According to r2SCAN, with a core hole, VMnCo4Si2 in R-3m has an average Co 2p3/2 binding energy (core-hole method) of 778.77 eV and a ΔE$_B$ of Co 2p3/2 (max − min over sites) of 0.15 eV.